First-principles data

crystal	space group	system	method	remark	result
Ag3NbS2TeSe	No. 8	+2% (001) biaxial strain	DFT-r2SCAN	-	lowest q = 0 optical phonon frequency ν_opt (minus sign if imaginary) 40.20 cm^-1; mean high-frequency relative permittivity 5.246; orientationally averaged refractive index in the long-wavelength limit 2.291
ordered Cs0.4Li0.6I	No. 12	-	DFT-r2SCAN	-	lowest q = 0 optical phonon frequency ν_opt (minus sign if imaginary) 26.02 cm^-1
CaO2	No. 71	-2.25% (100) biaxial strain	DFT-r2SCAN	-	lowest q = 0 optical phonon frequency ν_opt (minus sign if imaginary) 230.6 cm^-1; lattice thermal conductivity at room temperature, averaged over x, y and z 20.05 W/mK; average κL at room temperature (isotopically pure) 20.29 W/mK
ZrTe2S6	C2/m	-3% biaxial strain in the (001) plane	PET-OMat-S+D3(BJ) (machine-learned potential)	-	lowest q = 0 optical phonon frequency ν_opt (minus sign if imaginary) 54.19 cm^-1
ordered BCl1.5I1.5	No. 6	at 4.5 GPa	rVV10	-	lowest q = 0 optical phonon frequency ν_opt (minus sign if imaginary) 43.74 cm^-1
Na2LiO3	No. 8	-	DFT-r2SCAN	-	lowest q = 0 optical phonon frequency ν_opt (minus sign if imaginary) 84.09 cm^-1; mean high-frequency relative permittivity 2.393; orientationally averaged refractive index in the long-wavelength limit 1.547
KAlS2	No. 115	-	PET-OMAD-S (machine-learned potential)	-	lowest q = 0 optical phonon frequency ν_opt (minus sign if imaginary) 70.76 cm^-1
ordered In0.75Al0.25As0.5Sb0.5	No. 156	-	DFT-r2SCAN	-	lowest q = 0 optical phonon frequency ν_opt (minus sign if imaginary) 28.74 cm^-1
TiRhCuGa	No. 216	cell parameters taken from TiRhCuSn	DFT-r2SCAN	-	lowest q = 0 optical phonon frequency ν_opt (minus sign if imaginary) 54.72 cm^-1
RbBa2O6At	No. 148	-	DFT-HSE06	-	lowest q = 0 optical phonon frequency ν_opt (minus sign if imaginary) 66.43 cm^-1
HgZn5S3Te3	No. 156	-	DFT-PBEsol	-	lowest q = 0 optical phonon frequency ν_opt (minus sign if imaginary) 15.38 cm^-1
Cr2FeAl	No. 47	-	DFT-PBEsol	doubtful	lowest q = 0 optical phonon frequency ν_opt (minus sign if imaginary) 132.4 cm^-1
AgCuMnSiTe4	No. 82	-	DFT-PBEsol	-	lowest q = 0 optical phonon frequency ν_opt (minus sign if imaginary) 37.23 cm^-1
LiAgPb2Br6	R3	-	DFT-r2SCAN	-	lowest q = 0 optical phonon frequency ν_opt (minus sign if imaginary) 37.04 cm^-1; mean high-frequency relative permittivity 4.413; orientationally averaged refractive index in the long-wavelength limit 2.101; extraordinary minus ordinary refractive index -0.027
LiCu2PSe4	No. 121	-	vdW-DF-cx	-	lowest q = 0 optical phonon frequency ν_opt (minus sign if imaginary) 16.27 cm^-1
In2B3P5	No. 44	-	PET-OMAD-S (machine-learned potential)	-	lowest q = 0 optical phonon frequency ν_opt (minus sign if imaginary) 49.89 cm^-1
IrSnSe4	No. 12	+1.6% biaxial strain in (100), no Poisson relaxation	r²SCAN+D3(BJ)	-	lowest q = 0 optical phonon frequency ν_opt (minus sign if imaginary) 63.92 cm^-1
Ti2TaCu3	No. 10	-	DFT-PBEsol	-	lowest q = 0 optical phonon frequency ν_opt (minus sign if imaginary) 86.54 cm^-1; λe-ph 0.752; mean free path of electrons at room temperature 2.845 nm
Nb2Pd3	No. 71	+1.5% [010] uniaxial strain	DFT-PBEsol	-	lowest q = 0 optical phonon frequency ν_opt (minus sign if imaginary) 85.97 cm^-1
Sc2SeS	P63/mmc	-	DFT-PBEsol	-	lowest q = 0 optical phonon frequency ν_opt (minus sign if imaginary) 106.1 cm^-1; phonon resistivity ρph perpendicular to c at room temperature 27.50 μΩ-cm; c-axis ρe-ph at room temperature 65.91 μΩ-cm; λe-ph 0.229; mean free path of electrons at room temperature 10.03 nm
Mg3MoO6	No. 146	-	DFT-r2SCAN	-	lowest q = 0 optical phonon frequency ν_opt (minus sign if imaginary) 203.4 cm^-1; mean high-frequency relative permittivity 4.252; orientationally averaged refractive index in the long-wavelength limit 2.062; extraordinary minus ordinary refractive index -0.024
InGaBSb3	No. 8	-	DFT-PBEsol	-	lowest q = 0 optical phonon frequency ν_opt (minus sign if imaginary) 38.60 cm^-1
Pb3Ge2Se2Te3	No. 44	cell parameters taken from Pb3Sn2Se2Te3	PET-MAD-S 1.6 (machine-learned potential)	-	lowest q = 0 optical phonon frequency ν_opt (minus sign if imaginary) -113.2 cm^-1
AgGa3As2Se2	No. 115	-	DFT-r2SCAN	-	lowest q = 0 optical phonon frequency ν_opt (minus sign if imaginary) 31.31 cm^-1